Computed values

[hybrid DFT (HSE06)] hexagonal gallium mononitride, In–Li complex (In_Ga–Li_Ga), charge 0, spin 1, about C1 symmetry, nucleus: N with 3 Ga at 1.94 to 1.96 Å and 1 Li at 2.26 Å, with the most spin: net p spin on the atom (in its PAW sphere) = 0.499 electrons
[hybrid DFT (HSE06)] alpha-aluminum(III) oxide (space group #167), C–Zn complex (C_O–Zn_Al), charge -1, spin 1, about C1 symmetry, nucleus: O with 3 Al at 1.82 to 1.93 Å and 1 Zn at 1.96 Å, 2.88 Å from the atom with the most spin: net p spin on the atom (in its PAW sphere) = 0.027 electrons